Calculated properties

According to DD-PBE0 on HSE06 geometries, the Ca_Y-H_i complex in cubic yttrium(III) oxide (charge -1, spin 1/2, on the Y site with 6 O at a mean 2.28 Å, about C1 symmetry, nucleus: H with 1 O at 2.09 Å and 4 Y at 2.32 to 2.58 Å, part of the defect and with the most spin) (remark: this charge is never the stable one) has a ¹H isotropic hyperfine coupling constant of 1059 MHz, a ¹H dipolar hyperfine coupling T (A∥ = a_iso + 2T) of -1.76 MHz and a net spin within the atom's Voronoi cell of 0.585 electrons.